With r2SCAN and r2SCAN+rVV10, we obtain for BaSrMgAsP (Cmc21) an optical dielectric constant of 7.50, an ionic dielectric constant ε_ion of 7.71, an index of refraction of 2.74, a birefringence magnitude of 0.021, a sub-bandgap reflectance of 0.216 and an α_e of 23.7 Å³ per formula unit.
In experiments on NdPO4 (P21/c), the refractive index is 1.795 (monazite, at 589 nm, middle principal value, natural mineral). With HSE06, we obtain for monoclinic neodymium(III) phosphate an optical dielectric constant of 3.18, an index of refraction of 1.78, a birefringence magnitude of 0.065, a sub-bandgap reflectance of 0.079 and an α_e of 7.40 Å³ per formula unit.
With r2SCAN, we obtain for MgScGaS4 (Pnma) an optical dielectric constant of 5.63, an ionic dielectric constant ε_ion of 6.37, an index of refraction of 2.37, a birefringence magnitude of 0.192, a sub-bandgap reflectance of 0.166 and an α_e of 21.1 Å³ per formula unit.
With r2SCAN, we obtain for tetragonal YBiO4 (I41/a, tetragonal) (remark: has imaginary modes) an optical dielectric constant of 5.44, an index of refraction of 2.33, a birefringence magnitude of 0.088, a sub-bandgap reflectance of 0.160, an α_e of 11.3 Å³ per formula unit and an ω_LO,max of 651 1/cm.
Measurements on HfTiO4 (orthorhombic, Pbcn) find a refractive index of 2.2 (film, at 550 nm, annealed, XPS Hf:Ti 0.38:0.62). With r2SCAN, we obtain for monoclinic hafnium titanate (P2/c, monoclinic) an optical dielectric constant of 5.46, an ionic dielectric constant ε_ion of 22.8, an index of refraction of 2.34, a birefringence magnitude of 0.153, a sub-bandgap reflectance of 0.161 and an α_e of 8.97 Å³ per formula unit.
Calculations on MnS2O6F2 (P-3) with r2SCAN+U+rVV10 and HSE06 yield an optical dielectric constant of 2.23, an ionic dielectric constant ε_ion of 2.07, an index of refraction of 1.49, a birefringence magnitude of 0.063, a sub-bandgap reflectance of 0.039 and an α_e of 10.5 Å³ per formula unit.
With r2SCAN, we obtain for Li2TaNbO6 (P4mm) an optical dielectric constant of 4.18, an ionic dielectric constant ε_ion of 26.5, an index of refraction of 2.04, a birefringence magnitude of 0.101, a sub-bandgap reflectance of 0.118 and an α_e of 15.3 Å³ per formula unit.
Calculations on trigonal zinc tantalate (P321, trigonal) with r2SCAN yield an optical dielectric constant of 5.19, an ionic dielectric constant ε_ion of 35.1, an index of refraction of 2.28, a birefringence magnitude of 0.127, a sub-bandgap reflectance of 0.152 and an α_e of 13.9 Å³ per formula unit.
Calculations on monoclinic Pt2SnO6 (C2/m, monoclinic) with r2SCAN and r2SCAN+rVV10 yield an optical dielectric constant of 6.06, an ionic dielectric constant ε_ion of 3.51, an index of refraction of 2.46, a birefringence magnitude of 0.939, a sub-bandgap reflectance of 0.178 and an α_e of 16.2 Å³ per formula unit.
With r2SCAN, we obtain for rhombohedral Mg2ScTaO6 (R3, rhombohedral) an optical dielectric constant of 4.00, an ionic dielectric constant ε_ion of 13.9, an index of refraction of 2.00, a birefringence magnitude of 0.030, a sub-bandgap reflectance of 0.111 and an α_e of 13.1 Å³ per formula unit.
Calculations on orthorhombic CuMgVO4 (Cmcm, orthorhombic) with HSE06 yield an optical dielectric constant of 4.46, an index of refraction of 2.11, a birefringence magnitude of 0.417, a sub-bandgap reflectance of 0.128 and an α_e of 9.82 Å³ per formula unit.
Measurements on SiC (hexagonal (synthetic moissanite), P63mc) find a size of the birefringence of 0.043 (single crystal, at 589 nm). Measurements on SiC (phase not stated) find an electronic permittivity of 6.7 (approximate) and a refractive index of 2.62 (at 690 nm, 298 K). Calculations on 33R-carborundum (R3m, rhombohedral) with HSE06 yield an optical dielectric constant of 6.45, an index of refraction of 2.54, a birefringence magnitude of 0.039, a sub-bandgap reflectance of 0.189 and an α_e of 3.18 Å³ per formula unit.
Calculations on monoclinic KDy2Cl7 (P21/c, monoclinic) with r2SCAN and r2SCAN+rVV10 yield an optical dielectric constant of 3.00, an ionic dielectric constant ε_ion of 4.00, an index of refraction of 1.73, a birefringence magnitude of 0.090, a sub-bandgap reflectance of 0.072 and an α_e of 25.4 Å³ per formula unit.
With r2SCAN and HSE06, we obtain for monoclinic BaCaFeN2 (C2/m, monoclinic) an optical dielectric constant of 6.37, an ionic dielectric constant ε_ion of 7.33, an index of refraction of 2.52, a birefringence magnitude of 0.328, a sub-bandgap reflectance of 0.187 and an α_e of 15.1 Å³ per formula unit.
Calculations on trigonal LaSc(AsO4)2 (P-3m1, trigonal) with r2SCAN (remark: has imaginary modes) yield an optical dielectric constant of 3.35, an index of refraction of 1.83, a birefringence magnitude of 0.020, a sub-bandgap reflectance of 0.086, an α_e of 18.4 Å³ per formula unit and an ω_LO,max of 958 1/cm.
Calculations on LiMo2SbO8 (C2/c) with HSE06 yield an optical dielectric constant of 4.65, an index of refraction of 2.16, a birefringence magnitude of 0.145, a sub-bandgap reflectance of 0.134 and an α_e of 19.2 Å³ per formula unit.